Computed values

When F7 Pt1 Sc1 in P21/c, #14 is calculated with DFT-r2SCAN, the E_coh with spin-orbit coupling is 4.43 eV per atom.
We ran r²SCAN+rVV10 on C26H32Cd2N6O12 in P-1 and found that its incompressibility is 18 GPa.
When Ag1 Pt12 Sb3 in P4/mmm, #123 is calculated with DFT-r2SCAN, the DOS at EF with SOC is 0.43 per eV per atom.
We ran DFT-r2SCAN on Ba3 P4 Pd4 in Pmmm, #47 and found that its average Ba Bader charge is 1.30 e, its average Pd Bader charge is -0.32 e and its average P Bader charge is -0.66 e.
When Ge3 Ir4 La2 Mn1 in P-4m2, #115 is calculated with DFT-r2SCAN, the Ir–Ge nearest-neighbor distance is 2.50 Å, the Mn–Ir nearest-neighbor distance is 2.53 Å and the La–Ir nearest-neighbor distance is 3.23 Å.
When Rb2FeGeF6 in Immm is calculated with r²SCAN+U, the principal component of the electric field gradient at the germanium site is -1.12 ×10²¹ V/m², the Ge quadrupolar asymmetry parameter ηQ is 0.18, the size of the Ge NMR quadrupolar coupling CQ is 5.29 MHz and the highest nuclear quadrupole resonance frequency of germanium is 0.879 MHz.
We ran DFT-r2SCAN on H5 Pu2 in I41/amd, #141 and found that its unsigned on-site spin magnetic moment (Pu, w/ SOC) is 4.24 Bohr magnetons.
We ran r²SCAN shifted to the HSE06 gap on Sm2HfS5 in Pnma and found that its a-axis refractive index at 589 nm is 2.97, its index of refraction for b-polarized light (589 nm) is 3.06 and its RI at 589 nm (along c) is 2.96.
We ran DFT-r2SCAN on La2 Mg3 Pd2 in C2/m, #12 and found that its Mg–Pd nearest-neighbor distance is 2.79 Å and its La–Pd nearest-neighbor distance is 3.03 Å.
When chromium diboride (CrB2) in R-3m, #166 is calculated with DFT-r2SCAN, the formation energy per atom is -0.34 eV per atom. Measurements on CrB2 (hexagonal, P6/mmm) find a formation enthalpy of -125.5 kJ/mol (298 K).
When As1 La1 O3 in P21/c, #14 is calculated with DFT-r2SCAN, the La 5d orbital occupancy per atom is 1.1, the lanthanum 5d band centre (filled states only, valence band top at zero) is -3.21 eV, the La 4f orbital occupancy per atom is 0.2, the lanthanum 4f band centre (filled states only, valence band top at zero) is -2.26 eV, the As 4s orbital occupancy per atom is 1.2 and the arsenic 4s band centre (filled states only, valence band top at zero) is -7.14 eV.
We ran DFT-r2SCAN on ErPt4In in F-43m and found that its modulus of rigidity (G) is 60.4 GPa, its elastic modulus (E) is 163 GPa, its Poisson's ratio ν is 0.35, its mass density is 16.3 g/cc, its bulk modulus under hydrostatic loading is 183 GPa and its universal anisotropy index A^U is 0.59.
We ran DFT-r2SCAN on Ba2 Ga1 Sn2 in Amm2, #38 and found that its imaginary part of the dielectric constant due to interband transitions at 0.5 eV is 22, its imaginary part of the dielectric constant due to interband transitions at 0.75 eV is 19, its imaginary part of the dielectric constant due to interband transitions at 1 eV is 16, its imaginary part of the dielectric constant due to interband transitions at 1.25 eV is 19, its imaginary part of the dielectric constant due to interband transitions at 1.5 eV is 17 and its imaginary part of the dielectric constant due to interband transitions at 2 eV is 9.1.
We ran DFT-r2SCAN on Ag1 Ca1 Ga2 Zn1 in I-4m2, #119 and found that its unscreened Drude ħω_p is 6.49 eV, its minimum unscreened ħω_p over polarizations is 6.06 eV, its first (lowest) plasmon energy is 12.17 eV, its LSPR quality factor −ε′/ε″ (λ = 633 nm) is 0.49, its fraction of incident sunlight absorbed by an opaque specimen is 34 % and its fraction of daylight transmitted by a 10-nm-thick film is 37 %.
When Ag1 Cu4 Pt1 in P-1, #2 is calculated with DFT-r2SCAN, the Bader volume averaged over Pt sites is 18.1 Å^3, the Bader volume averaged over Cu sites is 11.5 Å^3 and the Bader volume averaged over Ag sites is 15.1 Å^3.
When Co1 Sn4 in P3121, #152 is calculated with DFT-r2SCAN, the volume is 22.2 Å³/atom.